α-quartz SiO2, Fe atom occupying a Si lattice site, charge +1, spin 3/2, about C2 symmetry, nucleus: Si with 4 O at 1.60 to 1.69 Å, 3.13 Å from the atom with the most spin, mean of 2 alike / PBEsol on HSE06 geometries (remark: the isotropic part lacks core polarization) / A_iso(²⁹Si): -6.97 MHz / b(²⁹Si) (A∥ = a + 2b): -0.99 MHz
beta-Si3N4 (space group P63/m), O–B defect pair (O_{N}–B_{Si}), charge -1, spin 1/2, on the N site with 3 Si at a mean 1.74 Å, about C1 symmetry, nucleus: Si with 4 N at 1.72 to 1.76 Å, 3.1 Å from the atom with the most spin / HSE (remark: this charge is never the stable one; the isotropic part lacks core polarization) / A_iso(²⁹Si): -88.2 MHz / b(²⁹Si) (A∥ = a + 2b): -3.94 MHz
Si-I, Ru at an interstitial site, charge +1, spin 1/2, about D2d symmetry, nucleus: Si with 4 Si at 2.35 to 2.37 Å, 4.51 Å from the atom with the most spin, mean of 8 alike / r2SCAN on HSE06 geometries (remark: the isotropic part lacks core polarization) / A_iso(²⁹Si): -5.24 MHz / b(²⁹Si) (A∥ = a + 2b): -0.42 MHz
4H-SiC, silicon–carbon divacancy (V_{Si}–V_{C}), 4H polytype, charge +1, spin 3/2, on the hexagonal site of C and the hexagonal site of Si, about C3v symmetry, nucleus: Si with 4 C at 1.88 to 1.89 Å, 3.58 Å from the atom with the most spin, mean of 3 alike / r2SCAN on HSE06 geometries (remark: a state with opposed spins is lower; not HSE06's ground state; the isotropic part lacks core polarization) / A_iso(²⁹Si): 0.95 MHz / b(²⁹Si) (A∥ = a + 2b): -0.10 MHz
Si2N2O (space group Cmc21), P on Si's site, charge 0, spin 1/2, about C1 symmetry, nucleus: Si with 1 O at 1.62 Å and 3 N at 1.71 to 1.73 Å, 3.02 Å from the atom with the most spin / PBEsol on HSE06 geometries (remark: this charge is never the stable one; the isotropic part lacks core polarization) / A_iso(²⁹Si): -34.2 MHz / b(²⁹Si) (A∥ = a + 2b): -2.14 MHz